DFT results

formula, space group, method, result
CuMn₂GeS₄, "I4̄2m, No. 121", r²SCAN, u_rms of Cu along c at 298 K 0.142 angstrom; u_rms of Cu perpendicular to c at 298 K 0.141 angstrom; u_rms of Mn along c at 298 K 0.125 angstrom; u_rms of Mn perpendicular to c at 298 K 0.127 angstrom; u_rms of Ge along c at 298 K 0.107 angstrom; u_rms of Ge perpendicular to c at 298 K 0.116 angstrom
Ni(O₂)F, "C222₁, No. 20", r2SCAN+U, F a-axis RMS displacement at 298 K 0.094 angstrom; b-axis RMS displacement of F at 298 K 0.096 angstrom; u_rms of F along c at 298 K 0.094 angstrom
Nb₃O₇F, "Cm, No. 8", r²SCAN, F a-axis RMS displacement at 298 K 0.068 angstrom; b-axis RMS displacement of F at 298 K 0.086 angstrom; u_rms of F along c at 298 K 0.132 angstrom
InGaAsP, "R3m, No. 160", r2SCAN+rVV10, u_rms of In along c at 298 K 0.104 angstrom; u_rms of In perpendicular to c at 298 K 0.115 angstrom; u_rms of Ga along c at 298 K 0.098 angstrom; u_rms of Ga perpendicular to c at 298 K 0.097 angstrom; u_rms of As along c at 298 K 0.094 angstrom; u_rms of As perpendicular to c at 298 K 0.109 angstrom